First-principles data

tantalum at the Σ5 (001) twist grain boundary in face-centered cubic iridium, one solute atom per 0.74 nm²; RPBE (remark: the same calculation in r2SCAN missed its lab check); E_seg at the most favorable segregation site, relative to a substitutional site in bulk Ir (negative if bound): -0.23 eV